Calculated properties

## triclinic Pd8Se7S (space group No. 1)
PET-MAD-S 1.6 (machine-learned potential) results
Voigt–Reuss–Hill shear modulus: 23.54 GPa
isotropic Young's modulus in the Voigt–Reuss–Hill (VRH) scheme: 65.79 GPa
highest Γ-point phonon frequency of the simulation cell: 339.8 cm^-1
mixing energy relative to PdSe and PdS in the P42/m structure: 2.721 meV atom⁻¹
ν_VRH: 0.397
longitudinal wave velocity of the polycrystalline aggregate: 4.256 km s⁻¹

## rhombohedral Cr4GeSe8 (space group No. 166), Pb atom occupying a Cr lattice site (Pb_Cr) (site 2 of 2), site fraction 1/8
WC results
electronic DOS in a window of about ±0.4 eV centered on the Fermi energy: 0.532 states/eV per atom
spin polarization near the Fermi level: 58.29 %
cell spin magnetic moment: 18.23 μ_B
largest single-site spin moment (m_max): 3.052 μ_B

## monoclinic AlGa2AsP2 (space group No. 5)
SevenNet-0 (machine-learned potential) results
cell volume per atom: 17 A^3/atom

## tetragonal yttrium disilicide, Ga atom occupying a Si lattice site (Ga_Si), site fraction 1/36
OFR2 results
electronic DOS in a window of about ±0.4 eV centered on the Fermi energy: 0.424 states/eV per atom